DFT results

Within r2SCAN meta-GGA, an O atom (bonded to 3 In and 1 Zn; 3.64 Å from the defect) at an O vacancy (charge 0; the missing O was bonded to 3 In and 1 Zn; nearest metals In at 1.7 Å, Zn at 2.0 Å, In at 2.5 Å, In at 2.9 Å and In at 2.9 Å) in amorphous InGaZnO4 of low density (5.53 g/cm³) (remark: such values missed their lab check; a learned potential made the glass; the sign means little, as η is near 1) is found to have a ¹⁷O C_Q of 2.14 MHz and a ηQ of 0.96.